Simulation summary

Task: estimate the r2SCAN+rVV10 result for single Sb atom on freestanding graphene with a H-terminated four-atom hole (one C and its three neighbours), one H on each of 6 rim atoms (at the relaxed adatom position).
Answer: Bader effective charge of Sb, positive for electron loss 0.72 e, Hirshfeld moment on Sb 0.81 μ_B, net spin moment 1 μ_B and nearest-neighbour Sb–C distance 2.22 Å

Task: estimate the r2SCAN result for an extra Sb atom in amorphous WN (relaxed from the largest voids, mean over sites) (remark: a learned potential made the glass).
Answer: Q_B(Sb) at the TS of the lowest-E_a hop 0.35 e, Bader volume of Sb at the saddle point of the lowest-barrier hop 20.8 Å³, magnetic moment of Sb at the saddle point of the lowest-barrier hop 0.0 μ_B and NN distance of Sb (saddle point, lowest-barrier hop) 2.43 Å

Q: What does r2SCAN give for interstitially incorporated Sb in amorphous InGaZnO4 (charge state +5, averaged over cells) (remark: a learned potential made the glass; a saddle is unconfirmed)?
A: The Bader charge of Sb at the transition state of migration is 2.85 e, the net spin moment at the transition state of migration is 0 μ_B, the nearest-neighbor distance of Sb at the transition state of migration is 1.89 Å and the deformation energy of the glass at the diffusion transition state is 12.70 eV.

Task: estimate the r2SCAN+rVV10 result for one Sb atom on suspended single-layer 1H-MoSe2 with one O substituting for Se on the upper side (at its adsorption site for approach from above).
Answer: Bader effective charge of Sb, positive for electron loss 0.14 e, Hirshfeld moment on Sb 2.52 μ_B, net spin moment 3 μ_B and nearest-neighbour Sb–O distance 2.92 Å

Task: estimate the r2SCAN+rVV10 result for one Sb atom on suspended single-layer 1H-WS2 with one O substituting for S on the upper side (at its adsorption site for approach from above).
Answer: Bader effective charge of Sb, positive for electron loss 0.11 e, Hirshfeld moment on Sb 2.68 μ_B, net spin moment 3 μ_B and nearest-neighbour Sb–O distance 3.08 Å

Task: estimate the r2SCAN result for Sb on Ru's site at the coherent twin boundary on (10-12) in Ru [P63/mmc].
Answer: Bader charge of Sb at the tighter fault-plane site 0.45 e, Sb nearest-neighbor distance, tighter site in the fault plane 2.593 Å, antimony Bader net charge away from the fault (bulk-like site) 0.42 e, shortest interatomic distance to Sb at a site far from the fault 2.707 Å and relaxation volume far from the fault 5.8 Å³

Q: What does r2SCAN (VASP) give for substitutional Sb on the Si site at the (111) extrinsic stacking fault in Si [Fd-3m] (0 charge state, its own carrier present, heavy-doping regime)?
A: The Bader charge of Sb at the site nearest the fault plane is -0.4 e, the distance from Sb on the site closest to the fault plane to its nearest Si neighbor is 2.557 Å, the distance of the Sb atom from its nominal position when occupying the site nearest the fault plane is 0.00 Å, the antimony Bader net charge away from the fault (bulk-like site) is -0.4 e, the shortest Sb–Si bond length far from the fault is 2.562 Å and the off-center displacement of Sb far from the fault is 0.00 Å.

Q: What does r2SCAN+rVV10 give for one Sb atom on suspended single-layer 1H-MoTe2 with one O substituting for Te on the upper side (adatom site after deposition from below)?
A: The Bader effective charge of Sb, positive for electron loss is 0.04 e, the Hirshfeld moment on Sb is 2.21 μ_B, the net spin moment is 3 μ_B and the nearest-neighbour Sb–Te distance is 3.37 Å.

Task: estimate the r2SCAN result for an extra Sb atom in porous organosilicate glass (SiCOH) with two methyl groups to three Si (charge -1, mean over cells' lowest sites) (remark: the glass is a bond-switching model).
Answer: Bader effective charge of Sb, positive for electron loss -0.13 e and net spin moment 0 μ_B

Q: What does r2SCAN give for Sb solute atom at an Al lattice site near the I1 SF on (0001) of AlN [P63mc] (q = 0)?
A: The Bader charge of Sb at the site nearest the fault plane is 1.49 e, the nearest-neighbor distance of Sb on the site nearest the fault plane is 2.087 Å, the antimony Bader net charge away from the fault (bulk-like site) is 1.51 e, the shortest interatomic distance to Sb at a site far from the fault is 2.094 Å and the relaxation volume far from the fault is 12.4 Å³.

Q: What does r2SCAN+rVV10 give for one Sb atom on a substrate-free GaS single layer with an isolated S vacancy in the uppermost S plane (at its adsorption site for approach from above)?
A: The Bader effective charge of Sb, positive for electron loss is -0.11 e, the Hirshfeld moment on Sb is 0.46 μ_B, the net spin moment is 1 μ_B and the nearest-neighbour Sb–Ga distance is 2.64 Å.

Q: What does r2SCAN (VASP) give for Sb_P at the (111) CTB in BP [F-43m] (ortho-twin, in the 0 charge state)?
A: The Bader charge of Sb at the site nearest the fault plane is 0.5 e, the distance from Sb on the site closest to the fault plane to its nearest B neighbor is 2.168 Å, the distance of the Sb atom from its nominal position when occupying the site nearest the fault plane is 0.01 Å, the antimony Bader net charge away from the fault (bulk-like site) is 0.5 e, the shortest Sb–B bond length far from the fault is 2.165 Å and the off-center displacement of Sb far from the fault is 0.00 Å.

Task: estimate the r2SCAN result for Sb_C at the (111) CTB in C [Fd-3m] (0 charge state, its own carrier present, heavy-doping regime).
Answer: Bader charge of Sb at the site nearest the fault plane 2.02 e, nearest-neighbor distance of Sb on the site nearest the fault plane 1.879 Å, antimony Bader net charge away from the fault (bulk-like site) 2.04 e, shortest interatomic distance to Sb at a site far from the fault 1.875 Å and relaxation volume far from the fault 18.1 Å³

Task: estimate the r2SCAN result for Sb_Mo at the (112) CTB in Mo [Im-3m].
Answer: Bader charge of Sb at the site nearest the fault plane -0.51 e, nearest-neighbor distance of Sb on the site nearest the fault plane 2.792 Å, antimony Bader net charge away from the fault (bulk-like site) -0.50 e, shortest interatomic distance to Sb at a site far from the fault 2.794 Å and relaxation volume far from the fault 3.9 Å³

Task: estimate the r2SCAN+rVV10 result for one antimony atom on an unsupported 1T-phase ZrS2 monolayer with one sulfur vacancy on the upper side (at its adsorption site for approach from above).
Answer: Bader effective charge of Sb, positive for electron loss -0.60 e, Hirshfeld moment on Sb 0.51 μ_B, net spin moment 1 μ_B and nearest-neighbour Sb–Zr distance 2.98 Å

Task: estimate the r2SCAN result for substitutional Sb on the Cu site at the maximum of the generalized stacking fault energy (GSFE) curve for 1/2[1-10] slip on the (110) plane in Cu [Fm-3m].
Answer: Bader charge of Sb at the site nearest the fault plane 0.13 e, nearest-neighbor distance of Sb on the site nearest the fault plane 2.457 Å, antimony Bader net charge away from the fault (bulk-like site) 0.08 e, shortest interatomic distance to Sb at a site far from the fault 2.612 Å and relaxation volume far from the fault 11.3 Å³

Q: What does r2SCAN on r2SCAN+rVV10 geometries give for a surface Sb atom (bonded to 3 Ga; level with the surface's top heavy atom; one of 6 alike) of bare, unpassivated (110) GaSb (remark: less sure, as electrons probably drifted into a level that the hole pulls down)?
A: The Bader charge on Sb in the core-hole state, including the charge of the hole is -0.36 e.